DFT results

crystal; symmetry; case; theory; remark; result
AlGa2As3; #119; external pressure of 0.5 GPa; PBEsol; doubtful: two programs disagree under PBEsol; lattice thermal conductivity in the c direction at 300 K 25.78 W/(m·K)
Al2Ag3Ca; #65; -; HSE06; -; V/N 19.9 Å^3/atom
Pd6WMg; #123; -; r²SCAN; -; density of states within about 0.2 eV of the Fermi energy 0.322 states/eV per atom
AgCu2Pt; Ama2; -; PBEsol; -; Debye temperature Θ_D from the average sound velocity 259.7 K
Mo2NbTaC2; #156; -; PBEsol; -; E_form -0.41 eV per atom
Cd2Mg2SeS3; #1; -; r²SCAN; -; "ω_max(Γ) of the simulation cell 356.5 cm⁻¹; ΔH_mix relative to MgCdS2 (P1) and MgCdSe2 (P1) 3.166 meV/atom"
VWTiC3; #156; biaxially strained by -0.5% in the (10-10) plane; PET-OMAD-S (machine-learned potential); -; "energy relative to the unstrained structure 0.792 meV/atom; average in-plane normal stress (+ tensile, − compressive) -2.581 GPa"
auric bromide; #2; -; HSE06+D3; -; longest Au–neighbour distance in the first coordination sphere 2.486 Å
AlAgSSe; #24; -; PBEsol; -; electron effective mass 0.17 m_e
Y3Au2Ge; P4/mmm; -; PBEsol; -; "crystal density 9.127 g cm⁻³; average nearest-neighbour interatomic distance 3.061 Å; cell length a 3.544 Å; c 10.62 Å; average Ge-site bond length (8 nearest neighbors) 3.049 Å"
Zn5SSe2Te2; R3m; -; TASK; -; hole effective mass m_h* harmonically averaged over directions 0.319 m_e
TiGeO4; Cmmm; -; r²SCAN; -; V/N 9.9 Å^3/atom
BiAg5Ba2Se2S4; #12; -; r²SCAN; -; electron effective mass 0.57 m_e
YbCs2Cl4; #139; external pressure of 3 GPa; N12; -; min. optical phonon freq. at Γ (imag. as negative) 44.14 cm⁻¹
GaBNSb; #26; -; r²SCAN; -; density of states within about 0.2 eV of the Fermi energy 0.202 states/eV per atom
orthorhombic perovskite GaYO3; -; -; HSE06; -; E_form -2.85 eV per atom